1. ordered Al2Zr0.5Ti0.5O5 (Amm2, orthorhombic): r2SCAN hole conductivity effective mass (directional harmonic mean) 1.123 m_e
2. MgCuAgHfTe4 (I-4, tetragonal): r2SCAN+D3(BJ) (remark: doubtful) hole conductivity effective mass (directional harmonic mean) 1.658 m_e